Computed values

At the PBEsol+D3(BJ) level, Ga2TeS (R3m) (at 2 GPa) shows a theoretical minimum direct energy gap of 0.454 eV.